Mo(C6H6)2 adsorbed on a full inhibitor layer of butanethiol (bound by BuSH → C4H9S* + ½ H2; 6.1 per nm²) on clean W(110) (surface cell area 1.48 nm², p = 10 Pa) was studied in transition-state theory on r²SCAN+rVV10 (remark: not checked against measurements; a structure isn't fully relaxed; with estimated vibrations), where its log10 θ_mol,eq (fractional, non-reactive) at 250 °C equals -8.6. Within transition-state theory on ωB97M-V//r²SCAN+rVV10, H2O adsorbed on a full inhibitor layer of pivalic acid (bound by tBuCOOH + OH* → C5H9O2* + H2O; 3.3 per nm²) on amorphous HfO₂ surface with an OH density of 6.7 nm⁻² (surface cell area 1.19 nm², p = 10 Pa) (remark: r2SCAN+rVV10 missed its lab check on layers' densities and losses; includes a rearrangement of the surface; one patch of a glass that a learned potential made) is found to have a log10 θ_mol,eq (fractional, non-reactive) at 250 °C of -3.9.